Within DFT-HSE06, the H interstitial (H_i) in Li4WO5 (P-1) (remark: further charges may be stable) is found to have a donor level (0/1+) above Ev of 4.18 eV and a donor level (0/1+) below Ec of 0.88 eV.

Within DFT-HSE06, the B–Ca complex (BGa–CaGa) in hexagonal gallium mononitride is found to have a donor level (0/1+) above Ev of 0.04 eV, a donor level (0/1+) below Ec of 3.15 eV, an acceptor level (1-/0) above Ev of 1.05 eV and an acceptor level (1-/0) below Ec of 2.15 eV.